Simulation summary

Crystal	Symmetry	System	Theory	Remark	Result
magnesium zinc indium oxide (MgZn$_2$In$_2$O$_6$)	R3m	(11$\bar{2}$0) biaxial strain, ε$_∥$ = +2%, ε$_⊥$ = 0	HSE06	-	computed minimum vertical band gap 2.567 eV
Zn$_2$GeTe$_4$	I$\bar{4}$2m	+1.5% uniaxial deformation along [100]	r2SCAN	-	computed bandgap energy 0.83 eV
hafnium tungsten titanium silicide (HfWTi$_2$Si$_4$)	Pmm2	-	PBEsol	-	E$_{form}$ -0.41 eV per atom
scandium aluminum nitride (Sc$_3$AlN$_4$)	Pm$\bar{3}$m	-2.25% uniaxial deformation along [001]	B3LYP	-	computed minimum vertical band gap 1.801 eV
KYLuF7	Amm2	-	PBEsol	-	computed bandgap energy 6.17 eV
BeMg$_3$S$_3$Se	R3m	-	MVS	-	m$_e$* 0.42 m_e
magnesium iron oxide (MgFeO$_4$)	Pnc2	at the lattice parameters of MgRuO$_4$	TM	-	DOS near E$_F$ (about ±0.4 eV) 0.233 states/eV per atom; spin polarization near E$_F$ 34.71 %; largest single-site spin moment (m$_{max}$) 2.032 μ_B
HfZr4TiSn2	C2/m	-	GAM	-	atomic volume 21.6 Å³/atom
lithium yttrium lutetium sulfide (Li$_2$YLuS$_4$)	I$\bar{4}$m2	-	PBEsol	-	m$_h$* (harmonic average over directions) 0.532 m_e; arithmetic mean of the Voigt and Reuss shear moduli 40.80 GPa; Hill-averaged Young's modulus 100.0 GPa; highest phonon frequency at q = 0 for the cell used in the calculation 307.4 cm^-1; E$_{mix}$ (ref. LiLuS$_2$ and LiYS$_2$, both I41/amd) 2.162 meV/atom; ν$_H$ 0.226
BaSb$_2$B$_2$O$_7$	R32	-	PBEsol	doubtful	static ε$_r$ 16.8
calcium magnesium selenide (CaMgSe$_2$)	P4/mmm	-	PET-OMAD-S+D3(BJ) (machine-learned potential)	-	atomic volume 22.0 Å³/atom
Ti$_3$Mo$_2$Co intermetallic	P4/mmm	-	PBEsol	-	E$_{form}$ -0.19 eV per atom
gallium aluminum antimonide (Ga$_2$AlSb$_3$)	P31m	-	PBEsol	doubtful	c-axis lattice thermal conductivity at room temperature 26.31 W/(m K); mean κ$_{lat}$ of the monoisotopic crystal at room temperature 26.20 W/(m K)
Ba$_3$Sc$_2$ZrS$_7$O$_2$	C2/m	-	r2SCAN	-	DOS near E$_F$ (about ±0.4 eV) 0.479 states/eV per atom; highest phonon frequency at q = 0 for the cell used in the calculation 697.8 cm^-1
In$_3$AlPSb$_3$	R3m	-	PBEsol	-	E$_{form}$ -0.10 eV per atom
ruthenium palladium nickel germanide (RuPd$_2$NiGe$_2$)	P$\bar{4}$m2	+1% uniaxial deformation along [001]	HSE06	-	DOS near E$_F$ (about ±0.2 eV) 0.464 states/eV per atom
CuBrCl	P2$_1$/m	-	HSE06+D3(BJ)	doubtful	atomic volume 22.9 Å³/atom
gold tin antimonide (AuSnSb)	P3m1	-	SevenNet-l3i5 (machine-learned potential)	-	atomic volume 25.9 Å³/atom
AuNi3	Pm-3m	-	r2SCAN	without LO-TO splitting	ω$_{max}$(Γ) 239 cm^-1
lutetium scandium oxide (LuSc$_3$O$_6$)	R$\bar{3}$	-	HSE06	-	computed bandgap energy 5.92 eV
ScPdAgZn intermetallic	Imm2	-	HSE12s	-	DOS near E$_F$ (about ±0.4 eV) 0.448 states/eV per atom
Al$_2$PAs	R3m	(0001)-plane biaxial strain: +1.5%	RS-DDH	-	computed bandgap energy 2.07 eV
BaMgAsBr	P4/nmm	-	r2SCAN+SOC	-	E$_{form}$ -1.58 eV per atom
tantalum nickel germanide (TaNiGe$_2$)	P4/mmm	-	r2SCAN	-	density ρ 10.99 g/cc; ⟨d$_{NN}$⟩ 2.615 Å; a-axis lattice constant 3.094 Å; cell length c 6.077 Å; average Ge-site bond length (4 nearest neighbors) 2.562 Å